{"formula": "ZrSeHI", "case": "two-dimensional structure, two layers, turned 180°, Se over I", "xc": "r2SCAN+D3(BJ)", "remark": "doubtful", "CBM depth below vacuum [eV]": 2.64}
{"formula": "ordered In₀.₅Ga₀.₅Se", "case": "two-dimensional structure, two layers, turned 180°, Se over a hollow", "xc": "SCAN", "remark": "doubtful", "CBM depth below vacuum [eV]": 4.18}
{"formula": "PbZnSeTe", "case": "sheet, two layers, turned 180°, Se over a hollow", "xc": "HISS", "remark": "doubtful", "CBM depth below vacuum [eV]": 4.36}
{"formula": "GaAlSeS", "case": "sheet, two layers, parallel, Se over S", "xc": "r2SCAN+D3(BJ)", "remark": "doubtful", "CBM depth below vacuum [eV]": 3.32}